Computed values

crystal  symmetry  theory  result
Cu3AsTe4  I-42m, tetragonal  HSE06+D3  D_calc 6.39 g/cm³; E_hull (compound itself excluded from the hull) 51 meV atom⁻¹
Mo3PdPtN  P2_13, cubic  r2SCAN  formation energy from the elements -0.33 eV atom⁻¹